Computed values

Task: estimate the DFT (r2SCAN) result for O vacancy with added F near the amorphous HfO2/amorphous InGaZn4O7 interface (z = 0.9 Å into amorphous InGaZn4O7, with z = 0 at interface 2) (remark: one site in one model; a nearby site is lower; a lower state of another sort isn't counted; a lower structure may be missing; not checked against measurements).
Answer: binding energy (positive if bound) relative to a free F atom (Fermi level at the VBM of amorphous InGaZn4O7) 5.36 eV

Q: What does DFT (r2SCAN) give for a Si dangling bond (backed by three O) with added F near the interface of SiO2 on Si(001) (model 4) (3.8 Å into the amorphous SiO2 from interface 1) (remark: one site in one model; the site was built around H, so may be tight; a lower structure may be missing; not checked against measurements)?
A: The binding energy (positive if bound) relative to a free F atom (charge 0 before and after) is 7.06 eV, the binding energy (positive if bound) relative to a free F atom (Fermi level at the VBM of Si) is 6.21 eV, the binding energy (positive if bound) relative to a free F atom (Fermi level at mid-gap of Si) is 6.59 eV and the binding energy (positive if bound) relative to a free F atom (Fermi level at the CBM of Si) is 6.97 eV.